DFT results

We ran HISS on substitutional N on the O site near the a-SiO₂/a-InGaZnO₄ interface, model 2 (1.5 Å deep in a-InGaZnO₄, measured from interface 1) (remark: one site in one model; a metastable level in HSE06; the glass itself may hold the carrier; the defect moves or rebonds away from this site; an unsure charge correction; the same calculation in HSE06 missed its lab check) and found that its transition level above valence band of amorphous InGaZnO4 (+4/+3) is 3.14 eV.

We ran rev-vdW-DF2 on the band of the antisymmetric Hf-O stretch of O bonded to three Hf and Mo (mixed with the Hf-O stretch of OH bonded to two Hf; the higher in wavenumber of 2 such; one mode per cell) at the reacting site after the step O-H* + MoF6 → O-MoF5* + HF on hydroxylated monoclinic HfO2(-111), with 2.3 terminal OH and 2.3 bridging OH per nm² (1.3 nm² cell) (remark: such values missed their lab check in r2SCAN+rVV10; other bonds also changed, which the equation doesn't show; the product may have lower forms; less sure, as it couples to atoms that were held) and found that its harmonic wavenumber is 590 cm-1.